Task: estimate the rev-vdW-DF2 result for Na3HS (R-3c).
Answer: crystallographic density D$_x$ 1.94 g cm⁻³

Q: What does DFT (r2SCAN) give for Cs2CaSnO4 (P21/m)?
A: The crystallographic density D$_x$ is 4.74 g cm⁻³ and the atomisation energy per atom is 4.35 eV per atom.

Q: What does DFT (r2SCAN) give for TlPd$_2$S$_3$ (Pmm2)?
A: The crystallographic density D$_x$ is 6.47 g cm⁻³, the energy above the convex hull of competing phases is 137 meV per atom, the atomisation energy per atom is 3.51 eV per atom and the total DOS at the Fermi energy is 0.46 per eV per atom.

Task: estimate the DFT (r2SCAN) result for PrNi2As2 (I4/mmm).
Answer: crystallographic density D$_x$ 8.10 g cm⁻³, energy above the convex hull of competing phases 9 meV per atom and total DOS at the Fermi energy 0.35 per eV per atom

Task: estimate the DFT (PBE) result for SrAcSn$_2$O$_6$ (Imm2).
Answer: crystallographic density D$_x$ 7.20 g cm⁻³, energy above the convex hull of competing phases 94 meV per atom, atomisation energy per atom 5.28 eV per atom and total DOS at the Fermi energy 0.10 per eV per atom

Q: What does r2SCAN+rVV10 give for β-AgI?
A: The crystallographic density D$_x$ is 5.63 g cm⁻³ and the atomisation energy per atom is 2.56 eV per atom.
When AgI (P63mc) is measured, the density is 5.67 g/cm³ (β, wurtzite). When AgI (phase not stated) is measured, the cohesive energy is 453.23 kJ/mol (enthalpy of atomisation at 298 K).

Task: estimate the DFT (r2SCAN) result for BaI4 (P21).
Answer: crystallographic density D$_x$ 4.63 g cm⁻³, energy above the convex hull of competing phases 16 meV per atom and atomisation energy per atom 2.65 eV per atom

Task: estimate the DFT (PBEsol) result for ScSn$_3$ (Cmcm).
Answer: crystallographic density D$_x$ 6.95 g cm⁻³ and total DOS at the Fermi energy 0.38 per eV per atom

Q: What does DFT (PBEsol) give for PaNpO6 (Fm-3m)?
A: The crystallographic density D$_x$ is 6.55 g cm⁻³.

Q: What does DFT (PBEsol) give for GaAsO$_4$ (I$\bar{4}$)?
A: The crystallographic density D$_x$ is 3.55 g cm⁻³.
Experiment gives GaAsO4 (hexagonal, P3121) a density of 4.2 g/cm³.

Q: What does DFT (r2SCAN) give for YPtP (P$\bar{6}$m2)?
A: The crystallographic density D$_x$ is 9.16 g cm⁻³, the atomisation energy per atom is 5.91 eV per atom and the total DOS at the Fermi energy is 0.356 per eV per atom.

Task: estimate the DFT (r2SCAN) result for NaAlSeS (C2/c).
Answer: crystallographic density D$_x$ 2.90 g cm⁻³, energy above the convex hull of competing phases 17 meV per atom and atomisation energy per atom 3.84 eV per atom

Task: estimate the DFT (r2SCAN) result for Lu$_2$Ni$_2$Sn (Immm).
Answer: crystallographic density D$_x$ 10.43 g cm⁻³, energy above the convex hull of competing phases 20 meV per atom, atomisation energy per atom 4.83 eV per atom and total DOS at the Fermi energy 0.63 per eV per atom

Q: What does r2SCAN+rVV10 give for ordered ZnGe$_{0.5}$Si$_{0.5}$As$_2$ (P222$_1$)?
A: The crystallographic density D$_x$ is 5.07 g cm⁻³, the energy above the convex hull of competing phases is 1 meV per atom and the atomisation energy per atom is 3.30 eV per atom.

Task: estimate the r2SCAN+rVV10 result for Ge$_3$Ir$_2$Te$_3$ (R$\bar{3}$).
Answer: crystallographic density D$_x$ 9.04 g cm⁻³, energy above the convex hull of competing phases 36 meV per atom and atomisation energy per atom 4.72 eV per atom

Q: What does r2SCAN+rVV10 give for antiperovskite Sr$_3$PbO (Pm$\bar{3}$m)?
A: The crystallographic density D$_x$ is 5.94 g cm⁻³, the energy above the convex hull of competing phases is -56 meV per atom, the atomisation energy per atom is 4.06 eV per atom and the total DOS at the Fermi energy is 0.00 per eV per atom.